| Compound | System | Functional | Remark | Shortest C–H bond length [Å] | Largest bond length d(C–H) [Å] | Interatomic distance between bonded C and N atoms [Å] | C–C bond length [Å] | Vertical offset Δz from the highest non-H atom of the pre-adsorption surface [Å] |
|---|---|---|---|---|---|---|---|---|
| amorphous SiO2 after drying, with 1.4 free OH/nm² and exposed, strained Si centers | C atom (in C4H12NSi; bonded to 2 H, N and C; one of 2 alike) of reacted SiH2(NEt2)2 (split into C4H12NSi (on O) and C4H10N (on Si)), θ = 0.69 nm⁻² | r2SCAN+rVV10 | one small patch, and a learned potential made the glass; the surface is metastable, as it has a lower form; other products may be lower | 1.09 | 1.10 | 1.47 | 1.52 | 1.0 |